Computed values

At the HSE06+D3 level, C5H10N2O7P2 (P-1) (remark: doubtful) shows an average electron effective mass of 7.30 m_0.
According to rev-vdW-DF2, beta-tellurium dioxide (-4.5% biaxial strain in the (001) plane) has an average electron effective mass of 0.47 m_0.
At the HSE06+D3(BJ) level, C10H4N2S2 (P21/c) (+2% biaxial strain in the (010) plane) shows an average electron effective mass of 2.40 m_0.
According to OFR2, ZrTiNi2Si2 (R3m) has an average electron effective mass of 0.84 m_0.
According to LDA, CuBS2 (P2_1, monoclinic) (-0.75% uniaxial strain along [001]) (remark: doubtful) has an average electron effective mass of 0.91 m_0.
According to r²SCAN, Mg4SSe2Te (C222) (+0.8% uniaxial strain along [001]) has an average electron effective mass of 0.24 m_0.
At the rev-vdW-DF2 level, TiSnPtS6 (P3m1, trigonal) (-1.6% biaxial strain in the (0001) plane) (remark: doubtful: the gap is so narrow that the bands may be inverted) shows an average electron effective mass of 0.76 m_0.
At the vdW-DF-C09 level, LuAuO2 (R-3m) shows an average electron effective mass of 0.54 m_0.
According to HSE06+D3, hexachlorobenzene (C6Cl6) (P2_1/c, monoclinic) (remark: doubtful) has an average electron effective mass of 2.78 m_0.
According to LAK, sodium antimonate (NaSbO3) (Cmcm, orthorhombic) (+1% uniaxial strain along [010]) has an average electron effective mass of 0.42 m_0.
At the PBEsol level, Be2ZnS2Se (Cmc2_1, orthorhombic) shows an average electron effective mass of 0.41 m_0.
According to HSE06, YInHf2O7 (Imma, orthorhombic) has an average electron effective mass of 0.34 m_0.